Simulation summary

Formula  Symmetry  System  Functional  Cell volume per atom [Å3/atom]
ZnGeAl  P4mm  -  PBE  18.3
PbFe$_{2}$TiO$_{6}$  R3  -  PBEsol  11.2
Hf3Ti3NiAl2  Amm2  -  PBE  18.1
YAl$_{4}$N$_{5}$  R$\bar{3}$m  (10$\bar{1}$0) biaxial strain, ε = +2%  PET-MAD-S 1.6+D3(BJ) (machine-learned potential)  9.6